{"compound": "ordered Ta₀.₅Nb₀.₅W₂(11-20) surface", "space_group": "P-3m1", "system": "4.5 Å film", "method": "MACE-MPA-0 (machine-learned potential)", "surface energy [J/m2]": 2.83}
{"compound": "SnGe₃Se₃Te(010) surface", "space_group": "Cm", "system": "8.1 Å film", "method": "PET-OMat-S (machine-learned potential)", "surface energy [J/m2]": 0.20}
{"compound": "BaBePH(11-20) surface", "space_group": "P3m1", "system": "6.0 Å film", "method": "r2SCAN meta-GGA", "surface energy [J/m2]": 0.61}
{"compound": "MgPb₄S₄Se(100) surface", "space_group": "Imm2", "system": "4.1 Å film", "method": "mBEEF", "remark": "doubtful: it includes the strain energy of another functional's geometry", "surface energy [J/m2]": 0.21}
{"compound": "MnSn₄Te₅(110) surface", "space_group": "I4", "system": "20.7 Å film", "method": "r2SCAN meta-GGA", "remark": "not the ground state", "surface energy [J/m2]": 0.22}
{"compound": "ThCr2Si2-type SrCo₂Si₂(100) surface", "system": "5.8 Å film", "method": "HSE06 hybrid DFT", "remark": "doubtful: it includes the strain energy of another functional's geometry", "surface energy [J/m2]": 1.70}
{"compound": "Zr₂PtGe₂(100) surface", "space_group": "P4/mbm", "system": "9.8 Å film", "method": "BEEF-vdW", "remark": "doubtful: it includes the strain energy of another functional's geometry", "surface energy [J/m2]": 1.58}
{"compound": "CuFe2S3", "space_group": "Pnma", "system": "(010) surface, 4.8 Å film", "method": "DFT-LDA", "remark": "doubtful: it includes the strain energy of another functional's geometry", "surface energy [J/m2]": 1.05}
{"compound": "MnFe₂Ni₃(110) surface", "space_group": "Amm2", "system": "3.7 Å film", "method": "MEAM (force field)", "surface energy [J/m2]": 2.09}
{"compound": "Sr₂MgPt₂Sn₃(010) surface", "space_group": "Cm", "system": "6.6 Å film", "method": "vdW-DF3-opt1", "remark": "doubtful: it includes the strain energy of another functional's geometry", "surface energy [J/m2]": 1.05}
{"compound": "FeCo₅(010) surface", "space_group": "Cmmm", "system": "21.0 Å film", "method": "MEAM (force field)", "surface energy [J/m2]": 2.35}
{"compound": "ordered W₀.₅Mo₀.₅(111) surface", "space_group": "Fd-3m", "system": "7.3 Å film", "method": "DFT-LDA", "remark": "doubtful: it includes the strain energy of another functional's geometry", "surface energy [J/m2]": 4.12}
{"compound": "BaCo₆As₄(101) surface", "space_group": "I4/mmm", "system": "11.2 Å film", "method": "SevenNet-0 (machine-learned potential)", "surface energy [J/m2]": 1.09}
{"compound": "CeCuOS(100) surface", "space_group": "P4/nmm", "system": "5.8 Å film", "method": "r2SCAN meta-GGA", "remark": "doubtful: it includes the strain energy of another functional's geometry", "surface energy [J/m2]": 0.95}
{"compound": "Ba₅Sr₄Mg(101) surface", "space_group": "P4/mmm", "system": "12.9 Å film", "method": "r2SCAN+SOC", "remark": "doubtful: it includes the strain energy of another functional's geometry", "surface energy [J/m2]": 0.43}
{"compound": "calcium metaplumbate(001) surface", "space_group": "Pnma", "system": "11.3 Å film", "method": "r2SCAN+rVV10", "surface energy [J/m2]": 1.25}
{"compound": "Sc₄AgZn₂Al(10-10) surface", "space_group": "R-3m", "system": "6.8 Å film", "method": "DFT-LDA", "remark": "doubtful: it includes the strain energy of another functional's geometry", "surface energy [J/m2]": 1.64}
{"compound": "Sc₃RhPd₂Ga₃(10-10) surface", "space_group": "P-62m", "system": "19.0 Å film", "method": "DFT (PBEsol)", "surface energy [J/m2]": 1.79}
{"compound": "ordered Cd₀.₄Hg₀.₆Te(100) surface", "space_group": "Imm2", "system": "4.6 Å film", "method": "BEEF-vdW", "remark": "doubtful: it includes the strain energy of another functional's geometry", "surface energy [J/m2]": 0.15}
{"compound": "Ca₂CdSb₂(010) surface", "space_group": "Pnma", "system": "4.6 Å film", "method": "HISS+SOC", "remark": "doubtful: it includes the strain energy of another functional's geometry", "surface energy [J/m2]": 0.72}
{"compound": "SrTaIr(100) surface", "space_group": "P4/nmm", "system": "6.8 Å film", "method": "vdW-DF2", "remark": "doubtful: it includes the strain energy of another functional's geometry", "surface energy [J/m2]": 1.31}
{"compound": "LiTl₂TiCl₆(10-10) surface", "space_group": "P-3m1", "system": "11.9 Å film", "method": "DFT (PBEsol)", "surface energy [J/m2]": 0.07}
{"compound": "Ca₃Ga₄Al₂(010) surface", "space_group": "C2/m", "system": "4.4 Å film", "method": "HSEsol", "remark": "doubtful: it includes the strain energy of another functional's geometry", "surface energy [J/m2]": 0.99}
{"compound": "BaMnPF(100) surface", "space_group": "P4/nmm", "system": "7.9 Å film", "method": "HSE06 hybrid DFT", "remark": "doubtful: it includes the strain energy of another functional's geometry", "surface energy [J/m2]": 0.96}